First-principles data

SiO2(101) surface in the α-cristobalite phase with a silanol number of 4.9 OH/nm² (single silanols), etch step (*O)3SiF + H2O(g) → (*O)2SiF(OH) + *OH (H2O breaking the Si-O back bond; biaxially strained by +4%), 1.76 nm² cell | transition-state theory on HSE06-D3(BJ)//r2SCAN+rVV10 with a ωB97M-V cluster correction (remark: r2SCAN+rVV10 missed its lab check on barriers; a higher saddle may lie on the way; the reference surface relaxed to a lower form) | log base 10 of the number of barrier crossings per second per open site from the gas at 25 °C and 1 Torr -14.5 | log base 10 of the number of barrier crossings per second per open site from the gas at 250 °C and 1 Torr -7.4 | log base 10 of the number of barrier crossings per second per open site from the gas at 600 °C and 1 Torr -3.5 | log₁₀[k(25 °C)/s⁻¹] for reaction from the adsorbed complex -14.3 | log₁₀[k(250 °C)/s⁻¹] for reaction from the adsorbed complex -2.8 | log₁₀[k(600 °C)/s⁻¹] for reaction from the adsorbed complex 3.3
NH2/NH-terminated β-Si3N4(0001) (6.0 and 6.0 nm⁻², respectively), reaction N-SiH2(NEt2)* + N2H4 → N-SiH2(NHNH2)* + HNEt2 (co-reactant's ligand exchange; following N-H* + SiH2(NEt2)2 → N-SiH2(NEt2)* + HNEt2; the grafted Si is bonded to one NH of the surface), 1.50 nm² cell | transition-state theory on HSE06-D3(BJ)//r2SCAN+rVV10 (remark: r2SCAN+rVV10 missed its lab check on barriers) | decadic logarithm of the rate of passage over the barrier (s⁻¹ per empty site) starting from gas at 1 Torr and 100 °C -11.9 | decadic logarithm of the rate of passage over the barrier (s⁻¹ per empty site) starting from gas at 1 Torr and 200 °C -9.0 | decadic logarithm of the rate of passage over the barrier (s⁻¹ per empty site) starting from gas at 1 Torr and 300 °C -7.1 | decadic logarithm of the rate of passage over the barrier (s⁻¹ per empty site) starting from gas at 1 Torr and 400 °C -5.7 | log10(kf/s⁻¹) at 100 °C starting from the adsorbed pre-reaction complex -6.4 | log10(kf/s⁻¹) at 200 °C starting from the adsorbed pre-reaction complex -2.5
amorphous Al2O3 with 7.2 × 10¹⁴ F atoms/cm², etch step HBr(g) → Br (on 1 Al) + H (on 1 O), with the surface's O-Al and O-Al parted (HBr splitting its H-Br bond, starting over Al and O), 1.11 nm² cell | transition-state theory on HSE06-D3(BJ)//r2SCAN+rVV10 (remark: not checked against measurements; a lower path may exist; a surface atom is also pulled from its site; one patch of a glass that a learned potential made; the surface is metastable, as it has a lower form) | log base 10 of the number of barrier crossings per second per open site from the gas at 600 °C and 1 Torr 4.3 | log₁₀[k(25 °C)/s⁻¹] for reaction from the adsorbed complex 6.4 | log₁₀[k(250 °C)/s⁻¹] for reaction from the adsorbed complex 9.3 | log₁₀[k(600 °C)/s⁻¹] for reaction from the adsorbed complex 10.8
hydroxylated wz-ZnO(0001) with 5.6 bridging OH per nm², reaction O-H* + InCp → O-In* + CpH (first ligand exchange), 1.08 nm² cell | transition-state theory on HSE06-D3(BJ)//r2SCAN+rVV10 (remark: r2SCAN+rVV10 missed its lab check on barriers; the polar slab has an unscreened field; the products lie above the transition state) | decadic logarithm of the rate per available site in 1/s, from the gas phase over the barrier, at 1 Torr and 400 °C 2.6 | lg(k/s⁻¹), adsorbed state → TS, at 100 °C -5.1 | lg(k/s⁻¹), adsorbed state → TS, at 200 °C -1.4 | lg(k/s⁻¹), adsorbed state → TS, at 300 °C 1.1 | lg(k/s⁻¹), adsorbed state → TS, at 400 °C 2.8
Ge(111) with every top Ge atom bearing a single Br, etch step (*Ge)3GeBr + HCl(g) → (*Ge)2GeBrCl + *GeH (HCl breaking the Ge-Ge back bond), 1.25 nm² cell | transition-state theory on r2SCAN+rVV10 (remark: this method missed its lab check on barriers) | log10 of the rate in s⁻¹ at which a free site reacts over the barrier with the gas at 1 Torr, 25 °C -49.8 | log10 of the rate in s⁻¹ at which a free site reacts over the barrier with the gas at 1 Torr, 250 °C -27.3 | log10 of the rate in s⁻¹ at which a free site reacts over the barrier with the gas at 1 Torr, 600 °C -15.3 | log10 of the rate coefficient in s⁻¹ for crossing the activation barrier from the adsorbed state, 25 °C -44.0 | log10 of the rate coefficient in s⁻¹ for crossing the activation barrier from the adsorbed state, 250 °C -20.5
OH-covered bixbyite In2O3(111), bridging OH site density 3.4 per nm², reaction OH* + NH3 → NH2* + H2O (surface group's replacement), 1.78 nm² cell | transition-state theory on HSE06-D3(BJ)//r2SCAN+rVV10 (remark: not checked against measurements; the barrier may be largely the molecule's release from another site; the products lie above the transition state) | decadic logarithm of the rate per available site in 1/s, from the gas phase over the barrier, at 1 Torr and 200 °C 2.6 | decadic logarithm of the rate per available site in 1/s, from the gas phase over the barrier, at 1 Torr and 300 °C 2.5 | decadic logarithm of the rate per available site in 1/s, from the gas phase over the barrier, at 1 Torr and 400 °C 2.4 | lg(k/s⁻¹), adsorbed state → TS, at 100 °C 0.1 | lg(k/s⁻¹), adsorbed state → TS, at 200 °C 2.8 | lg(k/s⁻¹), adsorbed state → TS, at 300 °C 4.5
monolayer WSe2, etch step Cl2(g) → Cl (held as an anion, near the surface but with no covalent bond to it) + Cl (on 1 Se) (Cl2 breaking its Cl-Cl bond), 1.51 nm² cell | transition-state theory on RPBE//r2SCAN+rVV10 (remark: not checked against measurements) | log base 10 of the number of barrier crossings per second per open site from the gas at 25 °C and 1 Torr -21.2 | log base 10 of the number of barrier crossings per second per open site from the gas at 250 °C and 1 Torr -10.9 | log base 10 of the number of barrier crossings per second per open site from the gas at 600 °C and 1 Torr -5.3
Si(111) with every top Si atom bearing a single F, etch step (*Si)3Si• + PF5(g) → (*Si)3SiF + PF4(g) (the dangling bond taking F from PF5), 1.15 nm² cell | transition-state theory on HSE06-D3(BJ)//r2SCAN+rVV10 with a ωB97M-V cluster correction (remark: r2SCAN+rVV10 missed its lab check on barriers; a structure isn't fully relaxed; semilocal DFT tends to lower or remove radicals' barriers) | log10 of the rate in s⁻¹ at which a free site reacts over the barrier with the gas at 1 Torr, 25 °C -13.4 | log10 of the rate in s⁻¹ at which a free site reacts over the barrier with the gas at 1 Torr, 250 °C -7.0 | log10 of the rate in s⁻¹ at which a free site reacts over the barrier with the gas at 1 Torr, 600 °C -3.4
glassy AlOF, ligand transfer F* + GeCl4 → Cl* + GeFCl3, which hands Cl to a top Al atom (originally bonded to 4 F and 2 O), 1.39 nm² cell | transition-state theory on RPBE//r2SCAN+rVV10 (remark: r2SCAN+rVV10 missed its lab check on barriers; one site of one small amorphous model; the starting site has a lower form) | log10 of the rate in s⁻¹ at which a free site reacts over the barrier with the gas at 1 Torr, 150 °C -21.7 | log10 of the rate in s⁻¹ at which a free site reacts over the barrier with the gas at 1 Torr, 250 °C -17.4 | log10 of the rate in s⁻¹ at which a free site reacts over the barrier with the gas at 1 Torr, 350 °C -14.5
hydroxylated monoclinic HfO2 (-111) with terminal OH, bridging OH and H2O densities of 2.3, 2.3 and 2.3 nm⁻² respectively, reaction O-H* + GaMe3 → O-GaMe2* + CH4 (first ligand exchange), 1.31 nm² cell | transition-state theory on HSE06-D3(BJ)//r2SCAN+rVV10 (remark: r2SCAN+rVV10 missed its lab check on barriers) | decadic logarithm of the rate per available site in 1/s, from the gas phase over the barrier, at 1 Torr and 200 °C 4.3 | decadic logarithm of the rate per available site in 1/s, from the gas phase over the barrier, at 1 Torr and 300 °C 3.5 | decadic logarithm of the rate per available site in 1/s, from the gas phase over the barrier, at 1 Torr and 400 °C 3.0
β-ZrF4 (100) facet, ligand transfer F* + B(CH3)3 → CH3* + BF(CH3)2, which hands CH3 to a top Zr atom (originally bonded to 6 F), 1.54 nm² cell | transition-state theory on ωB97M-V//r2SCAN+rVV10 (remark: r2SCAN+rVV10 missed its lab check on barriers; a lower path may exist; the products lie above the transition state) | log10 of the rate in s⁻¹ at which a free site reacts over the barrier with the gas at 1 Torr, 150 °C -3.2 | log10 of the rate in s⁻¹ at which a free site reacts over the barrier with the gas at 1 Torr, 250 °C -2.7 | log10 of the rate in s⁻¹ at which a free site reacts over the barrier with the gas at 1 Torr, 350 °C -2.4 | log10 of the rate coefficient in s⁻¹ for crossing the activation barrier from the adsorbed state, 150 °C 5.0 | log10 of the rate coefficient in s⁻¹ for crossing the activation barrier from the adsorbed state, 250 °C 6.1 | log10 of the rate coefficient in s⁻¹ for crossing the activation barrier from the adsorbed state, 350 °C 6.8
hydroxylated rutile SnO2(110), with 4.7 terminal OH and 4.7 bridging OH per nm², reaction O-SnMe3* + H2O → O-SnMe2(OH)* + CH4 (co-reactant's ligand exchange; following O-H* + SnMe4 → O-SnMe3* + CH4; the grafted Sn is bonded to one O of the surface), 1.29 nm² cell | transition-state theory on RPBE//r2SCAN+rVV10 (remark: r2SCAN+rVV10 missed its lab check on barriers; other bonds change too; sensitive to the slab's thickness) | decadic logarithm of the rate per available site in 1/s, from the gas phase over the barrier, at 1 Torr and 100 °C -15.7 | decadic logarithm of the rate per available site in 1/s, from the gas phase over the barrier, at 1 Torr and 200 °C -12.2 | decadic logarithm of the rate per available site in 1/s, from the gas phase over the barrier, at 1 Torr and 300 °C -9.8 | decadic logarithm of the rate per available site in 1/s, from the gas phase over the barrier, at 1 Torr and 400 °C -8.2 | lg(k/s⁻¹), adsorbed state → TS, at 100 °C -7.6 | lg(k/s⁻¹), adsorbed state → TS, at 200 °C -3.5
otherwise clean (2×4)-reconstructed (001) surface of GaP with mixed dimers, reaction AsH3(g) + CH3* → AsH2* + CH4(g) (exchange with a surface group; the molecule's H atom bonds to the surface group's C atom, and the rest of the molecule stays on the surface) at a surface Ga atom, a neighbouring P bears H, 2.36 nm² cell | transition-state theory on HSE06-D3(BJ)//r2SCAN+rVV10 (remark: not checked against measurements; the barrier may be largely the molecule's release from another site) | decadic logarithm of the rate per available site in 1/s, from the gas phase over the barrier, at 1 Torr and 400 °C -5.9 | decadic logarithm of the rate per available site in 1/s, from the gas phase over the barrier, at 1 Torr and 550 °C -4.4 | decadic logarithm of the rate per available site in 1/s, from the gas phase over the barrier, at 1 Torr and 700 °C -3.4 | lg(k/s⁻¹), adsorbed state → TS, at 400 °C -0.8 | lg(k/s⁻¹), adsorbed state → TS, at 550 °C 1.4 | lg(k/s⁻¹), adsorbed state → TS, at 700 °C 3.0